Computed values

•Si≡(Ge,O,Si) dangling bond near the interface of the HfO<sub>2</sub>/SiO<sub>2</sub>/Si<sub>0.75</sub>Ge<sub>0.25</sub>(001) stack with the Si<sub>0.75</sub>Ge<sub>0.25</sub> strained to Si, 0.6 Å into the Si0.75Ge0.25 from interface 1, the upper (001) face of Si0.75Ge0.25 against SiO2, total charge 0, reaction: Si• + H2O → Si-OH + H | HISS (remark: one path at one site in one model; the released atom ends up bonded, not free; an end point may not be fully relaxed; not checked against measurements) | transition-state energy relative to the isolated neutral dangling bond and gas-phase H<sub>2</sub>O 0.61 eV
amorphous indium-gallium oxide (1:1 In:Ga), O atom (bonded to 3 Ga; 3.37 Å from the defect) at an O vacancy (charge +2; the missing O was bonded to 1 In and 2 Ga; nearest metals In at 2.4 Å, Ga at 2.9 Å, In at 3.3 Å, Ga at 3.4 Å and Ga at 3.5 Å) | HSE06 on r2SCAN geometries (remark: such values missed their lab check; a learned potential made the glass; includes a lasting rearrangement of the glass) | ¹⁷O NMR quadrupolar coupling parameter C_Q 5.56 MHz